First-principles data

r²SCAN+rVV10 gives the reaction Si-O + HCl → Si-Cl + H-O of one molecule with one Si-O bond in Zn₂SiO₄ in the amorphous state (single reactive Si–O bond (1.61 Å, chosen for low TS energy), attacked Si coordinated to 4 O, leaving O coordinated to 1 Si and 2 Zn, making 100° and 163° with the bond, in the post-reaction structure) (remark: a learned potential made the glass; other bonds change too; the molecule splits at another bond first) a Bader charge of the attacked Si of 3.14 e, a Bader charge of the leaving O of -1.28 e, a Bader charge of the molecule's Cl of -0.75 e and a Bader charge of the transferred H of 0.63 e.
r²SCAN+rVV10 predicts that the reaction Si-N + CH3OH → Si-OCH3 + H-N of one molecule with one Si-N bond in amorphous Si2N2O (at one 1.72 Å bond picked as typical, with the attacked Si bonded to 4 N, and the leaving N to 3 Si at angles of 118° and 128° to the bond, at the transition state) (remark: a learned potential made the glass; other bonds change too; the attacked bond doesn't fully break) has a Bader charge of the attacked Si of 3.10 e, a Bader charge of the leaving N of -2.22 e, a Bader charge of the molecule's O of -1.38 e and a Bader charge of the transferred H of 0.58 e.
r²SCAN+rVV10 predicts that the reaction Si-O + H2 → Si-H + H-O of one molecule with one Si-O bond in La₂Si₂O₇ in the amorphous state (reacted structure, one 1.63 Å bond chosen as representative, attacked Si (4 O), leaving O (1 Si, 2 La, at 103° and 134° to the bond)) (remark: a learned potential made the glass; other bonds change too) has a Bader charge of the attacked Si of 3.11 e, a Bader charge of the leaving O of -1.34 e, a Bader charge of the molecule's attacking H of -0.70 e and a Bader charge of the transferred H of 0.63 e.
r²SCAN+rVV10 predicts that the reaction Si-O + HBr → Si-Br + H-O of one molecule with one Si-O bond in a-SiOCN (11 at.% H, Si₄₀O₄₀N₁₈C₁₀H₁₄ supercell) (pristine network, a typical 1.62 Å bond with the attacked Si bound to 3 O and 1 N and the departing O bound to 2 Si at 120° to the bond) (remark: the glass is a bond-switching model) has a Bader charge of the attacked Si of 3.21 e and a Bader charge of the leaving O of -1.64 e.
r²SCAN+rVV10 gives the reaction Si-O + CH3OH → Si-OCH3 + H-O of one molecule with one Si-O bond in phosphosilicate glass (PSG) with P:Si = 1:8 (Si₃₂P₄O₇₄ model) (after reaction at a typical 1.61 Å bond between the Si under attack (4 O neighbors) and the leaving O (2 Si neighbors, bond angle 132°)) (remark: the glass is a bond-switching model) a Bader charge of the attacked Si of 3.26 e, a Bader charge of the leaving O of -1.50 e, a Bader charge of the molecule's O of -1.39 e and a Bader charge of the transferred H of 0.68 e.
r²SCAN+rVV10 gives the reaction Si-Si + NH3 → Si-NH2 + H-Si of one molecule with one Si-Si bond in Si₄₀O₇₀ model of amorphous SiOₓ with x = 1.75 (at one 2.37 Å bond picked for a low transition state, with the attacked Si bonded to 3 O and 1 Si, and the leaving Si to 3 O and 1 Si at angles of 107°, 110° and 112° to the bond, with the molecule beside it, before it reacts) (remark: the glass is a bond-switching model) a Bader charge of the attacked Si of 2.50 e, a Bader charge of the leaving Si of 2.38 e, a Bader charge of the molecule's N of -1.25 e and a Bader charge of the transferred H of 0.43 e.
r²SCAN+rVV10 gives the reaction Si-Si + HCl → Si-Cl + H-Si of one molecule with one Si-Si bond in amorphous hydrogenated silicon-rich nitride (SiN:H) with 13 atomic percent hydrogen (simulation cell Si₅₂N₅₆H₁₆) (at one 2.43 Å bond picked for a low transition state, with the attacked Si bonded to 1 H, 2 N and 1 Si, and the leaving Si to 3 N and 1 Si at angles of 91°, 98° and 145° to the bond, at the transition state) (remark: the glass is a bond-switching model) a Bader charge of the attacked Si of 2.63 e, a Bader charge of the leaving Si of 2.64 e, a Bader charge of the molecule's Cl of -0.60 e and a Bader charge of the transferred H of -0.33 e.
r²SCAN+rVV10 gives the reaction Si-O + HBr → Si-Br + H-O of one molecule with one Si-O bond in amorphous SiO2 with one OH group to six Si (modelled as Si36O75H6) (at one 1.63 Å bond picked for a low transition state, with the attacked Si bonded to 4 O, and the leaving O to 2 Si at an angle of 136° to the bond, before the molecule comes) (remark: the glass is a bond-switching model) a Bader charge of the attacked Si of 3.26 e and a Bader charge of the leaving O of -1.62 e.